Simulation summary

compound, symmetry, system, theory, calculated band gap [eV], observed
diamond (carbon), -, -1.2% (110) biaxial strain, HSE06, 5.23, "unstrained C (diamond, Fd-3m): band gap = 5.5 eV (bulk)"
ditantalum silicide, "P6₃/mmc, no. 194", -, r2SCAN, 0.00, "Ta2Si (I4/mcm): band gap = 0 eV (metallic, no gap)"